Simulation summary

| Formula | Symmetry | System | Functional | Remark | Result |
|---|---|---|---|---|---|
| ZrO<sub>2</sub> | Pca2<sub>1</sub>, No. 29 | Pd<sub>i</sub> | G₀W₀@r2SCAN + r2SCAN relaxation energies | a lower state may be missing; less sure for a partly filled d or f shell; an unsure finite-size correction; the host's gap may be too narrow; not converged with the cell's size; not checked against measurements | trap level E<sub>t</sub> − E<sub>v</sub> (+2/+4) 1.15 eV |
| gas-phase reaction GeH3(vinyl) → GeH4 + C2H2 | - | - | r2SCAN-D4//PBE0-D3(BJ) | not checked against measurements | H<sub>TS</sub> − H<sub>reactants</sub> at 298 K, single step 362.4 kJ/mol |
| dissociative (e,2e) ionization of gas-phase Mn(CO) to Mn⁺ and neutral CO | - | - | PBE0-D3(BJ)//ωB97X-D3(BJ) | not checked against measurements | 0 K thermochemical limit for the reaction 7.14 eV |
| diamond cubic Si | - | Pt<sub>i</sub>, in the lowest form on its migration path | GGA-PBEsol | the same calculation in r2SCAN missed its lab check | V<sub>rel</sub> (q = 0) 12.6 Å3 |
| single Pt atom on suspended single-layer 1H-WSe<sub>2</sub> with one V_Se in the top face | - | - | RPBE on r2SCAN+rVV10 geometries | not checked against measurements | crossing barrier from the upper face to the lower face, with the landed adatom as initial state 5.24 eV; out-of-plane diffusion barrier across the sheet from the bottom side, from the landing site 2.18 eV |
| Sb-doped Si<sub>3</sub>Ge (P-4m2, 3.12% of Ge sites substituted, 3.8×10²⁰ cm⁻³) | - | ordered alloy, periodic array of neutral dopants, at the undoped r2SCAN lattice, no spin-orbit coupling | HSE06 on r2SCAN geometries | not checked against measurements | VBM shift upon doping, with host-core alignment -0.020 eV; remaining spectral weight at the top of the valence band 100 %; projection of the VBM state onto Sb 1.2 %; ΔE<sub>C</sub> on doping (host-core aligned) -0.088 eV; conduction-band-edge spectral weight after doping 97 %; Sb character of the CBM 4.3 % |
| atomic carbon adsorbed as a layer on Al-terminated NiAl(100) | - | 1.0 nm² cell | RPBE//rev-vdW-DF2 | not checked against measurements; the surface itself rearranges; at best metastable in rev-vdW-DF2 | ΔE<sub>f</sub> per adsorbate at 10.0 nm^-2 vs. CH<sub>4</sub>(g) and H<sub>2</sub>(g), mean 2.32 eV |
| β-Ga2O3 | C2/m | N on O's site next to interstitial Ga, charge +2, on the Ga site with 4 O at 1.84 to 1.87 Å and the O site with 3 Ga at 1.84 to 1.94 Å, atom: O with 4 Ga at 1.89 to 2.07 Å, 2.0 Å from the defect | r2SCAN ΔSCF | such values missed their lab check | O 1s binding energy shift with respect to the corresponding site in the pristine bulk 1.24 eV; O 1s binding energy minus its site-averaged value in the defect-free lattice 1.02 eV; initial-state term of ΔE<sub>B</sub>(O 1s) (defective minus perfect crystal, same site) 1.40 eV; final-state term of the O 1s CLS (referenced to the equivalent site in the defect-free bulk) -0.16 eV |
| gaseous Co(chd) | - | name: (1,3-cyclohexadiene)cobalt | ωB97M-V//ωB97X-D3(BJ) | not checked against measurements; a ground state's spin is unsure | adiabatic ionization potential 5.52 eV |
| Br-adsorbed Cu(110) (θ = 5.6 Br/nm², initially adsorbate-free surface) | - | removal of one surface atom as CuBr(g), 0.72 nm² cell | r2SCAN+rVV10 | not checked against measurements; an upper bound | removal energy at the easiest site found, with any ligands taken from the surface 4.45 eV |
| Ni | Fm-3m, No. 225 | Au impurity on the (111) surface, unreconstructed, with the B step (close-packed, with a triangular microfacet), on the vicinal (332) surface with terraces 11.3 Å wide, one Au per 7.3 Å of step, with Au attached to the step as an adatom | GGA-PBEsol | converged only to about 0.04 eV | work function change relative to the clean surface -0.02 eV |
| interstitial hydrogen in low-density amorphous InGaZnO<sub>4</sub> (5.24 g/cm³) | - | - | r2SCAN + transition-state theory | a learned potential made the glass; the activation energy is too high, to judge by measurements | sample-to-sample spread (σ) of the diffusion activation energy E<sub>a</sub>, q = +1, over 100–400 °C 0.23 eV |
| NBN* dissociation to BN* + N* at the (111) surface of rhodium | - | - | RPBE//rev-vdW-DF2 | - | forward activation barrier from the adsorbed reactant 0.98 eV |
| TaNiP | Pnma, No. 62 | r2SCAN structure, axes b < a < c | r2SCAN + spin-orbit coupling | - | areal ballistic conductance for transport normal to the (001) plane 0.121 ×10¹⁵ S/m²; areal ballistic conductance for transport normal to the (100) plane 0.110 ×10¹⁵ S/m²; areal ballistic conductance for transport normal to the (010) plane 0.115 ×10¹⁵ S/m²; areal ballistic conductance for transport normal to the (110) plane 0.117 ×10¹⁵ S/m²; areal ballistic conductance for transport normal to the (101) plane 0.122 ×10¹⁵ S/m²; areal ballistic conductance for transport normal to the (011) plane 0.118 ×10¹⁵ S/m² |
| Ni segregant at the Ti-terminated Rh(111)/TiN(111) coincidence interface | - | one solute atom per 1.00 nm², matched at 16:13 surface cells, rotated by 13.9°, TiN strained by -0.4% and -0.4% | r²SCAN | not checked against measurements; an idealized interface, with no sites tried inside the TiN; the conductor would break within itself first | ΔE<sub>seg</sub>^s, bulk Rh substitutional site → Rh fracture surface (negative if segregation is favored) -0.20 eV |
| CH<sub>3</sub>CHCHC(CH<sub>3</sub>)O* dissociation to CH<sub>3</sub>CCHC(CH<sub>3</sub>)O* + H* at the (110) surface of molybdenum | - | - | optB88-vdW//rev-vdW-DF2 | the same calculation in rev-vdW-DF2 missed its lab check | forward activation barrier from the adsorbed reactant 0.36 eV; E<sub>TS</sub> relative to the gas-phase reactant -2.60 eV |
| wurtzite GaN | P6<sub>3</sub>mc, No. 186 | As<sub>N</sub>-P<sub>N</sub> pair, charge +2, atom: As with 4 Ga at 2.31 to 2.52 Å and 1 P at 2.46 Å, part of the defect | PBEsol ΔSCF on r2SCAN geometries | such values missed their lab check; less sure, as charge may have moved towards the hole | As 3d core-level binding energy shift relative to substitutional As on the Ga site in charge state +2 -2.85 eV |
| SnCl<sub>4</sub> on an otherwise clean Ir(111) surface | - | coverage 0.98 per nm², reacted: split into SnCl3 (on Ir) and Cl (on Ir), 1 Sn-Cl bond opened | r2SCAN+rVV10 | this method missed its lab check; other products may be lower | adsorption energy with surface reaction, referenced to the gas-phase molecule (exothermic negative) -3.38 eV |
| near-interface Sb_Si defect on a Si DB site (three N neighbors) in the SiO<sub>2</sub>/Si<sub>3</sub>N<sub>4</sub> stack | - | 2.0 Å into the amorphous Si3N4 from interface 1 | TASK | one site in one model; the defect moves or rebonds away from this site; the same calculation in HSE06 missed its lab check | 0/-2 trap level above the valence band edge of amorphous Si<sub>3</sub>N<sub>4</sub> 3.31 eV |
| amorphous In-Ga oxide (In:Ga = 1:1) | - | O atom (bonded to 1 In and 2 Ga; 3.59 Å from the defect) at interstitial H (charge -1; as a hydroxyl; nearest metals Ga at 2.4 Å, In at 2.6 Å, Ga at 2.9 Å, Ga at 3.0 Å and Ga at 3.1 Å) | r²SCAN | not checked against measurements; a learned potential made the glass; metals trap two of the electrons, and in HSE06 such forms are almost never as stable as charge +1; includes a lasting rearrangement of the glass; without the cell's charged background, about 0.2 eV higher per unit of positive charge; with the core hole its sign may differ | initial-state ΔBE(O 1s) vs. the O mean in the defect-free film -0.23 eV; ΔE<sub>B</sub>(O 1s, initial state) with respect to the same site in the defect-free cell 0.04 eV |
| the gas-phase dissociative ionization e⁻ + MoHCl2 → MoHCl⁺ (rearranged) + Cl + 2 e⁻ | - | - | PBE0-D3(BJ)//ωB97X-D3(BJ) | not checked against measurements | 0 K thermochemical limit for the reaction 12.02 eV |
| the reaction Ta(CH3O)* + H* → Ta* + CH3OH* on Al-terminated Al3Ta(110) | - | - | RPBE//rev-vdW-DF2 | this method puts whole depositions too far uphill | reaction energy for separately adsorbed reactants and products 1.54 eV |
| electron-induced heterolytic cleavage NbF<sub>5</sub> → NbF<sub>4</sub>⁺ + F⁻ in the gas phase | - | - | r2SCAN-D4//ωB97X-D3(BJ) | not checked against measurements | 0 K thermochemical limit for the reaction 10.23 eV |
| amorphous InGaZnO_x (In/Ga/Zn molar ratio 5/1/6) | - | In atom (bonded to 6 O; to 5 O without the defect; 2.75 Å from the defect) at interstitial H (charge -1; as a hydroxyl; nearest metals Zn at 2.4 Å, Zn at 2.5 Å, Zn at 2.5 Å, Ga at 2.7 Å and In at 2.8 Å) | r²SCAN | such values missed their lab check, which had only other elements; a learned potential made the glass; it may ionize in a larger cell; metals trap two of the electrons, and in HSE06 such forms are almost never as stable as charge +1; includes a lasting rearrangement of the glass | ¹¹⁵In C_Q -149 MHz; EFG tensor asymmetry 0.10 |